Computed values

Calculations on the Mg(O₂CH) + O₂CH dissociation channel of the isolated Mg(O₂CH)₂ molecule with ωB97M-V//ωB97X-D3(BJ) (remark: not checked against measurements) yield a dissociation energy at 0 K of 5.72 eV.

Calculations on the Re(OH)₂ + OH dissociation channel of the isolated Re(OH)₃ molecule with CCSD(T)//ωB97X-D3(BJ) (remark: not checked against measurements; includes a large, rough spin-orbit shift; a ground state's spin is unsure) yield a dissociation energy at 0 K of 4.03 eV.

Calculations on the MoF₂ + NH₂ dissociation channel of the isolated MoF₂(NH₂) molecule with PBE0-D3(BJ)//ωB97X-D3(BJ) (remark: not checked against measurements) yield a dissociation energy at 0 K of 3.70 eV.

Calculations on the gas-phase dissociation GeCl3(dmp) → GeCl2(dmp) + Cl (dmp: 3-dimethylaminopropyl) with PBE0-D3(BJ)//ωB97X-D3(BJ) (remark: not checked against measurements) yield a dissociation energy at 0 K of 3.68 eV.

Calculations on the gas-phase dissociation GaCl3(NCMe) → GaCl3 + MeCN (NCMe: acetonitrile) with ωB97M-V//ωB97X-D3(BJ) (remark: not checked against measurements) yield a dissociation energy at 0 K of 0.90 eV.

With CCSD(T)//ωB97X-D3(BJ), we obtain for the Co(NH₂) + NH₂ dissociation channel of the isolated Co(NH₂)₂ molecule (remark: not checked against measurements) a dissociation energy at 0 K of 3.71 eV.

With B2GP-PLYP-D3(BJ)//ωB97X-D3(BJ), we obtain for the gas-phase dissociation Ir(acac)(cod) → Ir(acac) + cod (acac: acetylacetonato, cod: 1,5-cyclooctadiene) (remark: not checked against measurements) a dissociation energy at 0 K of 5.48 eV.

Calculations on H atom loss from gaseous MoH₂ to form MoH with PBE0-D3(BJ)//ωB97X-D3(BJ) (remark: not checked against measurements) yield a dissociation energy at 0 K of 2.30 eV.

Calculations on the gas-phase dissociation ZnEt2(NMe3) → ZnEt2 + NMe3 with r2SCAN-D4//ωB97X-D3(BJ) (remark: not checked against measurements) yield a dissociation energy at 0 K of 0.45 eV.

With PBE0-D3(BJ)//ωB97X-D3(BJ), we obtain for the gas-phase dissociation ZnMe(iPr) → Zn(iPr) + CH3 (remark: not checked against measurements) a dissociation energy at 0 K of 2.89 eV.

With r2SCAN-D4//ωB97X-D3(BJ), we obtain for Br atom loss from gaseous IrOBr₃ to form IrOBr₂ (remark: not checked against measurements) a dissociation energy at 0 K of 1.95 eV.

With ωB97M-V//ωB97X-D3(BJ), we obtain for the gas-phase dissociation n-C3F7I → CF3CF2CFI + F (parent molecule: heptafluoro-1-iodopropane) (remark: not checked against measurements) a dissociation energy at 0 K of 4.84 eV.

With PBE0-D3(BJ)//ωB97X-D3(BJ), we obtain for Br atom loss from gaseous SiHFBrI to form SiHFI (remark: not checked against measurements) a dissociation energy at 0 K of 3.92 eV.

With B2GP-PLYP-D3(BJ)//ωB97X-D3(BJ), we obtain for Cl atom loss from gaseous RuCl(CO)₄ to form Ru(CO)₄ (remark: not checked against measurements) a dissociation energy at 0 K of 2.60 eV.

Calculations on Cl atom loss from gaseous VO₂Cl to form VO₂ with B2GP-PLYP-D3(BJ)//ωB97X-D3(BJ) (remark: not checked against measurements) yield a dissociation energy at 0 K of 4.82 eV.

Calculations on Br atom loss from gaseous PBr₂ to form PBr with r2SCAN-D4//ωB97X-D3(BJ) (remark: not checked against measurements) yield a dissociation energy at 0 K of 2.77 eV.

With PBE0-D3(BJ)//ωB97X-D3(BJ), we obtain for the gas-phase dissociation GeMe3(vinyl) → GeMe2(vinyl) + CH3 (remark: not checked against measurements) a dissociation energy at 0 K of 3.27 eV.

With B2GP-PLYP-D3(BJ)//ωB97X-D3(BJ), we obtain for Pd–PF₃ bond cleavage in gas-phase Pd(PF₃) (remark: not checked against measurements) a dissociation energy at 0 K of 2.11 eV.

With ωB97M-V//ωB97X-D3(BJ), we obtain for the gas-phase dissociation AlH2(nPr) → AlH(nPr) + H (remark: not checked against measurements) a dissociation energy at 0 K of 3.65 eV.

Calculations on O atom loss from gaseous YOBr to form YBr with B2GP-PLYP-D3(BJ)//ωB97X-D3(BJ) (remark: not checked against measurements) yield a dissociation energy at 0 K of 6.68 eV.

Calculations on H atom loss from gaseous SiH(NiPr₂) to form Si(NiPr₂) with PBE0-D3(BJ)//ωB97X-D3(BJ) (remark: not checked against measurements) yield a dissociation energy at 0 K of 3.05 eV.

With PBE0-D3(BJ)//ωB97X-D3(BJ), we obtain for the Ni(PH₃) + CO dissociation channel of the isolated Ni(CO)(PH₃) molecule (remark: not checked against measurements) a dissociation energy at 0 K of 2.24 eV.

With r2SCAN-D4//ωB97X-D3(BJ), we obtain for the gas-phase dissociation Fe(C4H6)(CO)3 → Fe(CO)3 + 1,3-C4H6 (ligand: butadiene) (remark: not checked against measurements; the double hybrid and the other functionals disagree) a dissociation energy at 0 K of 2.66 eV.

Calculations on the gas-phase dissociation Al(allyl) → Al + allyl with CCSD(T)//ωB97X-D3(BJ) (remark: not checked against measurements) yield a dissociation energy at 0 K of 2.66 eV.

Calculations on the gas-phase dissociation AlMe(OtBu) → Al(OtBu) + CH3 with r2SCAN-D4//ωB97X-D3(BJ) (remark: not checked against measurements) yield a dissociation energy at 0 K of 1.48 eV.

Calculations on H atom loss from gaseous SiHFCl₂ to form SiFCl₂ with ωB97M-V//ωB97X-D3(BJ) (remark: not checked against measurements) yield a dissociation energy at 0 K of 4.04 eV.

With PBE0-D3(BJ)//ωB97X-D3(BJ), we obtain for Br atom loss from gaseous OsBr₃ to form OsBr₂ (remark: not checked against measurements) a dissociation energy at 0 K of 2.75 eV.

With PBE0-D3(BJ)//ωB97X-D3(BJ), we obtain for the gas-phase dissociation WF5(NHtBu) → WF5 + NHtBu (remark: not checked against measurements) a dissociation energy at 0 K of 3.23 eV.

With B2GP-PLYP-D3(BJ)//ωB97X-D3(BJ), we obtain for the gas-phase dissociation Ge(OEt)2 → Ge(OEt) + OEt (remark: not checked against measurements; a structure keeps a stray imaginary mode) a dissociation energy at 0 K of 3.99 eV.

With r2SCAN-D4//ωB97X-D3(BJ), we obtain for the gas-phase dissociation PdCp(OH) → PdCp + OH (remark: not checked against measurements; a ground state's spin is unsure; a structure keeps a stray imaginary mode) a dissociation energy at 0 K of 3.06 eV.

Calculations on the gas-phase dissociation Al(NMe2)3 → Al(NMe2)2 + NMe2 with ωB97M-V//ωB97X-D3(BJ) (remark: not checked against measurements) yield a dissociation energy at 0 K of 4.08 eV.

With r2SCAN-D4//ωB97X-D3(BJ), we obtain for the gas-phase dissociation Rh(hfac)(cod) → Rh(hfac) + cod (cod: 1,5-cyclooctadiene, hfac: hexafluoroacetylacetonato) (remark: not checked against measurements; a ground state's spin is unsure) a dissociation energy at 0 K of 4.22 eV.